Simulation summary

Ru<sub>2</sub>Sc<sub>7</sub>Te<sub>2</sub> (Imm2, No. 44) by r2SCAN -> logarithmic volume derivative of the magnetic moment 1.10, bulk modulus −V(∂P/∂V) 80.0 GPa
HfTi2In (P4/mmm) by r2SCAN -> logarithmic volume derivative of the magnetic moment 2.11, bulk modulus −V(∂P/∂V) 102 GPa
CuPdV<sub>3</sub> (I4mm, No. 107) by r2SCAN -> logarithmic volume derivative of the magnetic moment 4.18, bulk modulus −V(∂P/∂V) 159 GPa
Cu<sub>8</sub>O<sub>11</sub>N (Fmm2, No. 42) by r2SCAN -> logarithmic volume derivative of the magnetic moment 0.26, bulk modulus −V(∂P/∂V) 138 GPa
Cu<sub>2</sub>EuGe<sub>2</sub> (I4/mmm, No. 139) by r2SCAN -> logarithmic volume derivative of the magnetic moment 0.05, bulk modulus −V(∂P/∂V) 89.2 GPa
GaBaTeO<sub>6</sub> (P-31c, No. 163) by r2SCAN -> logarithmic volume derivative of the magnetic moment 0.09, bulk modulus −V(∂P/∂V) 84.3 GPa
ZnLa<sub>2</sub>Ba (P4/mmm, No. 123) by r2SCAN -> logarithmic volume derivative of the magnetic moment -0.01, bulk modulus −V(∂P/∂V) 22.3 GPa
IrRhNi<sub>2</sub>Co (P2<sub>1</sub>/m, No. 11) by r2SCAN -> logarithmic volume derivative of the magnetic moment 1.61, bulk modulus −V(∂P/∂V) 239 GPa
CrPd6Cu (P4/mmm) by r2SCAN -> logarithmic volume derivative of the magnetic moment 0.66, bulk modulus −V(∂P/∂V) 172 GPa
Ca4IrSb (C2/c) by r2SCAN -> logarithmic volume derivative of the magnetic moment -1.52, bulk modulus −V(∂P/∂V) 30.6 GPa
CoFe<sub>14</sub>Si (Cmmm, No. 65) by r2SCAN -> logarithmic volume derivative of the magnetic moment 0.62, bulk modulus −V(∂P/∂V) 177 GPa
AuPd<sub>4</sub>Mn (C2/m, No. 12) by r2SCAN -> logarithmic volume derivative of the magnetic moment 0.27, bulk modulus −V(∂P/∂V) 164 GPa
Cr<sub>4</sub>HfSc (F222, No. 22) by r2SCAN -> logarithmic volume derivative of the magnetic moment 1.65, bulk modulus −V(∂P/∂V) 58.8 GPa
Ba6In2NF (Fm-3m) by r2SCAN+rVV10 -> logarithmic volume derivative of the magnetic moment 1.17, bulk modulus −V(∂P/∂V) 30.8 GPa
In<sub>4</sub>Mg<sub>4</sub>Sr<sub>5</sub> (I4/m, No. 87) by r2SCAN -> logarithmic volume derivative of the magnetic moment 1.80, bulk modulus −V(∂P/∂V) 29.7 GPa
Ir<sub>2</sub>MgO<sub>6</sub> (P321, No. 150) by r2SCAN -> logarithmic volume derivative of the magnetic moment 3.14, bulk modulus −V(∂P/∂V) 226 GPa
GaZn<sub>3</sub>Sr<sub>4</sub> (Pmm2, No. 25) by r2SCAN -> logarithmic volume derivative of the magnetic moment -1.59, bulk modulus −V(∂P/∂V) 28.1 GPa
CuNiFe<sub>2</sub> (Pmmm, No. 47) by r2SCAN -> logarithmic volume derivative of the magnetic moment 0.44, bulk modulus −V(∂P/∂V) 181 GPa
SnGaCo<sub>4</sub>Mn<sub>2</sub> (R-3m, No. 166) by r2SCAN -> logarithmic volume derivative of the magnetic moment 0.95, bulk modulus −V(∂P/∂V) 173 GPa
In<sub>3</sub>Pt<sub>12</sub>Mn (P4/mmm, No. 123) by r2SCAN -> logarithmic volume derivative of the magnetic moment 0.51, bulk modulus −V(∂P/∂V) 220 GPa
Al<sub>3</sub>NiCo<sub>2</sub> (P4/mmm, No. 123) by r2SCAN -> logarithmic volume derivative of the magnetic moment 2.49, bulk modulus −V(∂P/∂V) 176 GPa
GdB<sub>12</sub> (gadolinium dodecaboride) (Fm-3m, No. 225) by r2SCAN -> logarithmic volume derivative of the magnetic moment 0.01, bulk modulus −V(∂P/∂V) 221 GPa
Ti2VGa2 (P4/mbm) by r2SCAN -> logarithmic volume derivative of the magnetic moment 1.18, bulk modulus −V(∂P/∂V) 126 GPa
CoGaSn (C2/m) by r2SCAN -> logarithmic volume derivative of the magnetic moment 2.80, bulk modulus −V(∂P/∂V) 97.5 GPa